Task: estimate the binary-encounter-Bethe (BEB) theory on Hartree-Fock orbitals with an ωB97M-V threshold result for gaseous Cu(O2CH) (name: (formato)copper) (remark: not checked against measurements; its ionization threshold is unsure; Hartree-Fock's electronic state may differ from DFT's).
Answer: Maxwellian electron-impact ionization rate coefficient at T_e = 2 eV 1.3e-16 m³/s, Maxwellian electron-impact ionization rate coefficient at T_e = 3 eV 1.1e-15 m³/s, Maxwellian electron-impact ionization rate coefficient at T_e = 5 eV 7.6e-15 m³/s and Maxwellian electron-impact ionization rate coefficient at T_e = 10 eV 4.3e-14 m³/s

Q: What does DFT (r2SCAN) give for a Ga atom (bonded to 4 O; 3.95 Å from the defect) at an O vacancy holding two H (charge 0; as two H on metals; the missing O was bonded to 1 In, 1 Ga and 1 Zn; nearest metals Ga at 2.0 Å, Zn at 2.2 Å, In at 2.2 Å, Ga at 3.0 Å and Zn at 3.7 Å) in low-density amorphous structure of InGaZnO₄ at 4.75 grams per cubic centimetre (remark: not checked against measurements; a learned potential made the glass; with the core hole its sign may differ)?
A: The ΔE_B(Ga 1s, initial state) with respect to the pristine-film Ga average is -0.24 eV and the defect-induced initial-state shift in the Ga 1s binding energy of the same atom is 0.01 eV.

Task: estimate the RPBE//rev-vdW-DF2 result for RhF₆ adsorbate on Si-terminated RhSi(011) with the MnP structure (lattice axes b < a < c) (remark: the same calculation in rev-vdW-DF2 missed its lab check).
Answer: adsorption energy E_ads (negative = bound) -5.44 eV and energy of formation from Rh(s), HF(g) and H₂(g) 1.91 eV

Q: What does rev-vdW-DF2 with spin-orbit coupling give for 2L MoSSe (SeMoS–SMoSe, AbA BcB stacking) (stacking listed bottom to top, anions in uppercase, symmetric dual-gate doping, electronic temperature 300 K, fixed atomic positions) (remark: not checked against measurements)?
A: The fraction of free carriers localised on layer 1 from the bottom at an electron concentration of 0.3×10¹³ cm⁻² is 0.65, the fraction of free carriers localised on layer 2 from the bottom at an electron concentration of 0.3×10¹³ cm⁻² is 0.35, the fraction of free carriers localised on layer 1 from the bottom at an electron concentration of 1×10¹³ cm⁻² is 0.63, the fraction of free carriers localised on layer 2 from the bottom at an electron concentration of 1×10¹³ cm⁻² is 0.37, the fraction of free carriers localised on layer 1 from the bottom at an electron concentration of 3×10¹³ cm⁻² is 0.59 and the fraction of free carriers localised on layer 2 from the bottom at an electron concentration of 3×10¹³ cm⁻² is 0.41.

Q: What does PBEsol + transition-state theory with r2SCAN vibrations give for HfAl in Cmcm (stoichiometric crystal) (remark: the same calculation in r2SCAN missed its lab check on diffusion in compounds; a lower path may exist)?
A: The activation energy for net-transport (non-tracer) diffusion of whole formula units along the a axis at 300 °C is 4.42 eV, the base-10 logarithm of the formula-unit diffusion coefficient for net, non-tracer transport parallel to a, in cm²/s, at 100 °C is -59.4, the base-10 logarithm of the formula-unit diffusion coefficient for net, non-tracer transport parallel to a, in cm²/s, at 300 °C is -38.5 and the base-10 logarithm of the formula-unit diffusion coefficient for net, non-tracer transport parallel to a, in cm²/s, at 400 °C is -32.7.

Task: estimate the LAK + Boltzmann transport with a constant mean free path result for LiCaGe2 in Pnma (r2SCAN structure, axes b < a < c) (remark: not checked against measurements).
Answer: three-axis-averaged transverse orbital Δρ/ρ(0) at Bℓ = 100 T nm (ℓ the mean free path) 0.52 %, three-axis-averaged transverse orbital Δρ/ρ(0) at Bℓ = 1000 T nm (ℓ the mean free path) 19 %, orbital contribution to the longitudinal magnetoresistance at Bλ = 100 T nm, averaged over x, y and z 0.18 % and orbital contribution to the longitudinal magnetoresistance at Bλ = 1000 T nm, averaged over x, y and z 5.0 %

Task: estimate the PBEsol on r2SCAN geometries result for amorphous Ru₇₀Ta₃₀ with one added Ti atom (relaxed from the largest voids, site-averaged) (remark: not checked against measurements; a learned potential made the glass; some hops end in hardly any well).
Answer: saddle-point energy of the lowest-barrier hop relative to bulk Ti 0.89 eV

Task: estimate the r2SCAN + T-matrix and Boltzmann transport result for substitutional Sr in cubic diamond (C) (1 × 10²⁰ cm⁻³ defects in the -1 charge state, 1 unpaired electron each, at 300 K in the relaxation time approximation, excluding scattering by free carriers) (remark: this method missed its lab check on dopants that give free carriers; leaves out scattering by the defect's spin or reorientation; its structure depends on the supercell's size).
Answer: frequency up to which the spectral thermal conductivity integrates to 50% of κ_lat 12 THz and phonon MFP Λ at κ_cum/κ_L = 50% 120 nm

Task: estimate the a mean-field microkinetic model on r2SCAN+rVV10//rev-vdW-DF2 (worse than guessing on published processes) result for thermal ALD of RuAl on Al-terminated RuAl(100) from Ru(EtCp)2, then Al(C2H5)3 (doses: 10 Pa for 2 s then 100 Pa for 10 s, with 5 s purges) (remark: this model missed its lab check; depends on steps whose barriers are unknown; the model has no sink for the precursor's carbon, so any that stays limits growth; the cycles deposit an excess of the co-reactant's metal; the co-reactant alone keeps depositing its own metal).
Answer: net Al GPC at 200 °C 12 atoms/nm², net Ru GPC at 200 °C 0.00 atoms/nm², net Al GPC at 300 °C 2000 atoms/nm², net Ru GPC at 300 °C 0.00 atoms/nm², net Al GPC at 400 °C 85000 atoms/nm² and net Ru GPC at 400 °C 0.0052 atoms/nm²

Q: What does RPBE//r2SCAN+rVV10 give for the reaction Si-H* + MoO2Cl2 → Si-MoO2Cl* + HCl (ligand exchange on a hydrogen-ended surface) on Si(111) with one H atom bonded to every first-layer Si atom (1.15 nm² surface cell) (remark: not checked against measurements)?
A: The surface reaction barrier from the adsorbed reactant, E_act is 1.84 eV, the apparent activation energy (TS relative to the separated reactants) is 2.06 eV, the reverse barrier from the adsorbed products is 0.96 eV and the ΔE‡_overall, largest rise from any state to a subsequent one, desorption step included is 2.06 eV.

Task: estimate the ωB97X-D3(BJ) result for the transition state of the gas-phase ligand exchange Rh(CH2CHCH2)(CO)2 + SiH3N(CH3)2 → Rh(N(CH3)2)(CO)2 + SiH3CH2CHCH2 (along the singlet reaction coordinate).
Answer: Si···C separation in the nascent bond 2.11 Å and Mayer bond order of the forming Si-C bond 0.69

Q: What does transition-state theory on rev-vdW-DF2//r2SCAN+rVV10 give for the reaction CoCp2 → Co(C5H5)* + C5H5* (CoCp2 = bis(cyclopentadienyl)cobalt) at a full inhibitor layer of acetylacetone (enol) (bound by Hacac → C5H7O2* + ½ H2; 2.7 per nm²), less one molecule per cell, on clean Cu(111) (supercell area 1.48 nm², p_gas = 10 Pa) (remark: not checked against measurements; an unconfirmed saddle; the inhibitors move aside, over an unknown barrier; with estimated vibrations)?
A: The log₁₀ of the net reaction rate per surface site (s⁻¹) at 150 °C, side reactions ignored is -10.3, the log₁₀ of the net reaction rate per surface site (s⁻¹) at 250 °C, side reactions ignored is -8.4 and the log₁₀ of the net reaction rate per surface site (s⁻¹) at 350 °C, side reactions ignored is -8.8.

Task: estimate the HSE06 ΔSCF on r2SCAN geometries result for S on O's site next to a vacancy of Si in α-quartz SiO2 in P3221 (charge +2, atom: O with 1 S at 1.57 Å and 1 Si at 1.71 Å, 1.5 Å from the defect) (remark: such values missed their lab check; an unsure alignment).
Answer: O 1s XPS chemical shift relative to the defect-free host 2.94 eV

Q: What does HSE06 (partly with r2SCAN force constants) + T-matrix and Boltzmann transport give for Pb on Al's site in wurtzite AlN in P63mc (charge +1, no free-carrier scattering, 1e20 defects/cm³, 300 K, relaxation-time approximation) (remark: the same calculation in r2SCAN missed its lab check on dopants that give free carriers; the defect's scattering is probably a little low; from a small supercell, whose images affect the defect strongly)?
A: The frequency up to which the spectral thermal conductivity integrates to 50% of κ_lat is 7.1 THz and the phonon MFP Λ at κ_cum/κ_L = 50% is 52 nm.

Q: What does RPBE ΔSCF on r2SCAN+rVV10 geometries give for a C atom (in C4H4S; bonded to H and C, and to 3 Co of the surface) of reacted thiophene (rearranged) on clean Co(0001) (adsorbate coverage of 1.19 per nm²) (remark: not checked against measurements; other products may be lower)?
A: The core-level C 1s binding-energy shift (relative to C bonded to H, C and S in gaseous thiophene, after adding the adsorbate-free surface's work function) is -2.08 eV.

Task: estimate the B3LYP-D4/C-PCM result for the second transition state in the aqueous cleavage of the Si-As bond of SiH2(OH)-AsH2 (a cluster model of arsenic-doped silicon) by HF (3 further explicit waters, etchant at 1 mol/L, associative path; at this point: Si-As breaks and 2 H transfers).
Answer: length of the Si–As bond to the leaving group 2.644 Å and unsigned wavenumber of the imaginary mode 853 cm-1